With DFT (PBEsol), we obtain for N substituting for O (site 5 of 5) in In2GeSiO7 [Cm] (1 in 21) a total magnetic moment per cell of 1 μB and a maximum local spin moment of 0.539 μB. Calculations on the orthorhombic N$_6$Sc$_5$Y (010) surface [#65] (13.6 Å film) with DFT (r2SCAN) yield an E$_{vac}$ − E$_{CBM}$ of 3.53 eV. Calculations on tetragonal ordered Mg$_2$Si$_{0.5}$Ge$_{0.5}$ [#123] with DFT (PBE) yield a cell parameter a of 4.515 Å and a c lattice constant of 6.386 Å. With DFT (LDA), we obtain for the (11-20) surface of Cs2O [R-3m] (8.5 Å film) an E$_{vac}$ − E$_{CBM}$ of 0.68 eV. Experiment gives Cs2O (R-3m) an electron affinity of 0.6 eV (n-type).